Simulation summary

At the HSE06 level, Fr2MoAgBr6 in Fm-3m shows a volume of 33.7 Å³/atom.